According to DFT-PBE, HfO2 in Pca21 has a calculated energy gap of 4.4 eV. Experimentally, HfO2 (phase not stated) has a band gap of 5.5 eV (approximate).

At the DFT-PBEsol level, Mg4Cl5F3 in P-43m shows an average electron effective mass of 0.36 m0.

According to PET-OMat-S (machine-learned potential), Ba2TiSnO6 in P4/mmm (+1.5% strain applied along the [110] axis) has a volume of 14 Å³ per atom.

According to PET-OMat-S (machine-learned potential), AlIn3O6 in R3 (biaxial ε_∥ = +1.6%, (0001) plane) has a volume of 12 Å³ per atom.

At the non-SCC DFTB+LJ (tight binding) level, h-BN in P63/mmc (+1.5% uniaxial strain along [0001]) (remark: doubtful) shows a directional harmonic mean hole mass ⟨1/m_h*⟩⁻¹ of 0.956 m0.

At the DFT-PBE level, a nanosheet of In2SeS shows a calculated energy gap of 1.5 eV.

At the DFT-PBEsol level, Li2AuSb in F-43m (+2.4% uniaxial strain along [111]) shows a calculated energy gap of 0.0 eV.

According to DFT-PBE, ScGaAl2N4 in Cm (biaxial ε_∥ = +1.6%, (010) plane) has an E_strained − E_unstrained of 5.999 meV/atom and an average in-plane stress (tensile positive) of 5.149 GPa.

According to DFT (LDA), CaBe2Ge2-type SrPt2As2 (biaxial ε_∥ = +3%, (001) plane) has a density of states within about 0.2 eV of the Fermi energy of 0.577 states/eV per atom.

According to DFT-r2SCAN, Zn2SnGeO6 in R3 has a volume of 10 Å³ per atom.

At the SevenNet-0 (machine-learned potential) level, MoPAs in Cm (+2.4% uniaxial strain along [100]) shows a volume of 16 Å³ per atom.

According to PBEsol+U, Mn2SeTe in P2/m (+3% strain along the [001] axis, no transverse cell relaxation) has a max. atomic spin moment m_s of 4.561 Bohr magnetons.